We ran GGA-PBEsol on CuNi3Au3In3 (space group P3m1) and found that its mean density of states in a window of roughly ±0.2 eV centred on E_F is 0.468 states/eV per atom.
We ran GGA-PBEsol on ZrTi3Ge2 (space group Fmm2) (+2.4% uniaxial strain along [100], other dimensions held) and found that its mean density of states in a window of roughly ±0.2 eV centred on E_F is 0.686 states/eV per atom, its strain energy is 7.235 meV/atom and its uniaxial stress (tension positive) is 5.508 GPa.
When Pd5AuBi4 (space group Immm) (at 6 GPa) is calculated with GGA-PBEsol, the mean density of states in a window of roughly ±0.2 eV centred on E_F is 0.427 states/eV per atom.
When 1T-niobium disulphide (space group P-3m1) (at 1.5 GPa) is calculated with r2SCAN+rVV10+SOC, the mean density of states in a window of roughly ±0.2 eV centred on E_F is 0.591 states/eV per atom and the average band velocity magnitude at E_F is 4.572 10⁵ m/s.
We ran r2SCAN+D3(BJ)-ATM on HfPdCu (space group I4mm) (-0.5% biaxial strain in the (110) plane) and found that its mean density of states in a window of roughly ±0.2 eV centred on E_F is 0.357 states/eV per atom, its average band velocity magnitude at E_F is 5.366 10⁵ m/s, its strain energy is 0.944 meV/atom and its average of the two in-plane principal stresses (tension taken as positive) is -1.915 GPa.
We ran r2SCAN+rVV10 on Ta2MoTe6 (space group P-6m2) and found that its mean density of states in a window of roughly ±0.2 eV centred on E_F is 0.567 states/eV per atom.
When TiCu2Al (space group P6_3/mmc) (-0.75% biaxial strain in the (0001) plane) is calculated with r²SCAN, the mean density of states in a window of roughly ±0.2 eV centred on E_F is 0.409 states/eV per atom, the strain energy is 1.856 meV/atom and the average of the two in-plane principal stresses (tension taken as positive) is -2.451 GPa.
We ran LDA on TiMo3 (space group Fm-3m) and found that its mean density of states in a window of roughly ±0.2 eV centred on E_F is 0.744 states/eV per atom and its average band velocity magnitude at E_F is 6.058 10⁵ m/s.
When Ta4VTi5 (space group P4/mmm) (on the lattice of Ta4VMn5) is calculated with r²SCAN, the mean density of states in a window of roughly ±0.2 eV centred on E_F is 1.421 states/eV per atom.
When ordered Sr2Al2.5Ga0.5 (space group Amm2) is calculated with HSE06, the mean density of states in a window of roughly ±0.2 eV centred on E_F is 0.490 states/eV per atom.
When Au4Ga3Bi3 (space group P3m1) (+0.5% biaxial strain in the (0001) plane) is calculated with r²SCAN, the mean density of states in a window of roughly ±0.2 eV centred on E_F is 0.382 states/eV per atom, the strain energy is 0.368 meV/atom and the average of the two in-plane principal stresses (tension taken as positive) is 0.454 GPa.
We ran LAK on η-AuSn4 (space group Ccce) (started as Ccce) and found that its mean density of states in a window of roughly ±0.2 eV centred on E_F is 0.379 states/eV per atom.
When CoPt5 (space group C2/m) (at 16 GPa) is calculated with LDA, the mean density of states in a window of roughly ±0.2 eV centred on E_F is 1.371 states/eV per atom, the spin polarisation in the vicinity of the Fermi level is -18.47 % and the maximum spin magnetic moment on a single atom is 1.861 Bohr magnetons.
We ran GGA-PBEsol on monoclinic NbTe2 (space group C2/m) (+2.25% uniaxial strain along [010], other dimensions held) and found that its mean density of states in a window of roughly ±0.2 eV centred on E_F is 0.416 states/eV per atom, its strain energy is 4.126 meV/atom and its uniaxial stress (tension positive) is 2.431 GPa.
We ran LDA on Fe3Pt2 (space group P-3m1) (on the lattice of Fe3Ni2) and found that its mean density of states in a window of roughly ±0.2 eV centred on E_F is 1.270 states/eV per atom, its spin polarisation in the vicinity of the Fermi level is -44.68 % and its maximum spin magnetic moment on a single atom is 2.485 Bohr magnetons.
When V2Cr2Al5 (space group Immm) (+2% biaxial strain in the (001) plane) is calculated with LDA+SOC, the mean density of states in a window of roughly ±0.2 eV centred on E_F is 0.844 states/eV per atom, the maximum spin magnetic moment on a single atom is 0.895 Bohr magnetons and the max. abs. orbital moment on a single atom is 0.004 Bohr magnetons.